cubic V6AlAs [Pm-3, No. 200] by r²SCAN => interband ε2 (3 eV) 22, interband ε2 (5 eV) 9.8
hexagonal IrIn6Sb2 [P-62m, No. 189] by r²SCAN+rVV10 => interband ε2 (0.5 eV) 95, interband ε2 (0.75 eV) 70, interband ε2 (1 eV) 53, interband ε2 (1.25 eV) 41, interband ε2 (1.5 eV) 41, interband ε2 (2 eV) 30
monoclinic La3Au2O [C2/c, No. 15] by r²SCAN => interband ε2 (3 eV) 4.8, interband ε2 (5 eV) 6.3
orthorhombic Y2RhAu [Amm2, No. 38] by r²SCAN => interband ε2 (3 eV) 12, interband ε2 (5 eV) 5.3
tetragonal Sc2Ti2Ge2C [I4/mmm, No. 139] by r²SCAN => interband ε2 (3 eV) 15, interband ε2 (5 eV) 8.8
rhombohedral Rh3In4 [R-3m, No. 166] by r²SCAN => interband ε2 (3 eV) 7.5, interband ε2 (5 eV) 7.8
monoclinic Ba2LaIn2Sb4 [C2/m, No. 12] by r²SCAN+rVV10 => interband ε2 (3 eV) 16, interband ε2 (5 eV) 8.2
tetragonal ScCu5Ga2 [P4/mmm, No. 123] by r²SCAN => interband ε2 (0.5 eV) 43, interband ε2 (0.75 eV) 44, interband ε2 (1 eV) 41, interband ε2 (1.25 eV) 37, interband ε2 (1.5 eV) 30, interband ε2 (2 eV) 12
C14 Laves phase Na2Ba [P63/mmc, No. 194] by r²SCAN => interband ε2 (3 eV) 2.1, interband ε2 (5 eV) 0.46
Y4SnAsSe2 [P2/m] by r²SCAN+rVV10 => interband ε2 (0.5 eV) 5.2, interband ε2 (0.75 eV) 4.8, interband ε2 (1 eV) 3.9, interband ε2 (1.25 eV) 6.6, interband ε2 (1.5 eV) 8.6, interband ε2 (2 eV) 7.8
Re3As7 [Im-3m] by r²SCAN => interband ε2 (3 eV) 29, interband ε2 (5 eV) 22
hexagonal LiLaBi [P63/mmc, No. 194] by r²SCAN+rVV10 => interband ε2 (3 eV) 11, interband ε2 (5 eV) 13
tetragonal Y2Ir4GaSi3 [P-4m2, No. 115] by r²SCAN => interband ε2 (0.5 eV) 51, interband ε2 (0.75 eV) 31, interband ε2 (1 eV) 36, interband ε2 (1.25 eV) 23, interband ε2 (1.5 eV) 20, interband ε2 (2 eV) 18
orthorhombic Ca3Ga9Al2 [Immm, No. 71] by r²SCAN => interband ε2 (0.5 eV) 89, interband ε2 (0.75 eV) 42, interband ε2 (1 eV) 27, interband ε2 (1.25 eV) 28, interband ε2 (1.5 eV) 28, interband ε2 (2 eV) 32
tetragonal Ba2CdGa7 [P-4m2, No. 115] by r²SCAN => interband ε2 (0.5 eV) 79, interband ε2 (0.75 eV) 40, interband ε2 (1 eV) 24, interband ε2 (1.25 eV) 23, interband ε2 (1.5 eV) 24, interband ε2 (2 eV) 25
cubic V2WOs [Fm-3m, No. 225] by r²SCAN => interband ε2 (0.5 eV) 226, interband ε2 (0.75 eV) 89, interband ε2 (1 eV) 49, interband ε2 (1.25 eV) 37, interband ε2 (1.5 eV) 33, interband ε2 (2 eV) 29
Mg14ZrCu [P-6m2] by r²SCAN => interband ε2 (0.5 eV) 128, interband ε2 (0.75 eV) 94, interband ε2 (1 eV) 76, interband ε2 (1.25 eV) 50, interband ε2 (1.5 eV) 35, interband ε2 (2 eV) 18
Zr2Mn3Al [P63/mmc] by r²SCAN => interband ε2 (0.5 eV) 65, interband ε2 (0.75 eV) 49, interband ε2 (1 eV) 39, interband ε2 (1.25 eV) 34, interband ε2 (1.5 eV) 32, interband ε2 (2 eV) 22
trigonal Mg6PtAg2 [P-3m1, No. 164] by r²SCAN => interband ε2 (0.5 eV) 45, interband ε2 (0.75 eV) 36, interband ε2 (1 eV) 27, interband ε2 (1.25 eV) 24, interband ε2 (1.5 eV) 31, interband ε2 (2 eV) 16
orthorhombic MoNiB [Pnma, No. 62] by r²SCAN => interband ε2 (0.5 eV) 60, interband ε2 (0.75 eV) 39, interband ε2 (1 eV) 32, interband ε2 (1.25 eV) 37, interband ε2 (1.5 eV) 37, interband ε2 (2 eV) 31
tetragonal Pd6ZnBi [P4/mmm, No. 123] by r²SCAN => interband ε2 (3 eV) 13, interband ε2 (5 eV) 5.3
tetragonal Sc5PtGa4 [P4/mmm, No. 123] by r²SCAN => interband ε2 (0.5 eV) 27, interband ε2 (0.75 eV) 30, interband ε2 (1 eV) 44, interband ε2 (1.25 eV) 43, interband ε2 (1.5 eV) 34, interband ε2 (2 eV) 22
tetragonal La2PdCu3Al4 [P-4m2, No. 115] by r²SCAN => interband ε2 (0.5 eV) 77, interband ε2 (0.75 eV) 45, interband ε2 (1 eV) 30, interband ε2 (1.25 eV) 23, interband ε2 (1.5 eV) 18, interband ε2 (2 eV) 12
tetragonal RaSrPdO2F2 [I4mm, No. 107] by r²SCAN => interband ε2 (0.5 eV) 0.00, interband ε2 (0.75 eV) 0.00, interband ε2 (1 eV) 0.08, interband ε2 (1.25 eV) 1.5, interband ε2 (1.5 eV) 4.5, interband ε2 (2 eV) 1.0